Simulation summary

HSE06 predicts that the (100) face of CaAgCuSi2 (space group I-4m2) (thickness t = 6.2 Å) (remark: doubtful: it includes the strain energy of another functional's geometry) has a surface formation energy of 1.2 J m⁻².

HISS predicts that the (010) surface of Ga2PSb (space group C2/m) (5.5 Å film) (remark: doubtful: it includes the strain energy of another functional's geometry) has a surface formation energy of 0.6 J m⁻².